First-principles data

r2SCAN+rVV10 run on monoclinic ordered Sb2Te1.5Se1.5 (Cm) finished: b-axis electron effective mass = 0.22 m_e, electron mass 13° off the c-axis = 0.24 m_e, electron mass in a direction 13° away from the perpendicular to the b–c plane = 0.28 m_e
r2SCAN run on monoclinic CsH8LaN4 (Cc) finished: effective electron mass at 6° to the a direction = 0.50 m_e, electron mass transverse to that direction = 0.49 m_e